Calculated properties

* SiO<sub>2</sub> [Ama2]: r²SCAN, of the electrons alone, at long wavelengths optical anisotropy Δn 0.003, optical refractive index 1.454 [observed: SiO2 (quartz): refractive index 1.544 (at 589 nm, uniaxial crystal); SiO2 (quartz, P3121): size of the birefringence 0.009 (approximate value)]
* Si<sub>19</sub>As<sub>6</sub>H<sub>6</sub>F<sub>4</sub> [P3]: r²SCAN, of the electrons alone, at long wavelengths optical anisotropy Δn 0.312, optical refractive index 2.642
* Ta2Mo2O11 [C2/m]: r²SCAN, of the electrons alone, at long wavelengths optical anisotropy Δn 0.259, optical refractive index 2.185
* ilmenite-type LiNbO<sub>3</sub> [R-3]: r²SCANh, of the electrons alone, at long wavelengths optical anisotropy Δn 0.361, optical refractive index 1.997 [observed: LiNbO3 (R3c): size of the birefringence 0.09 (single crystal, at 589 nm), refractive index 2.25 (approximate)]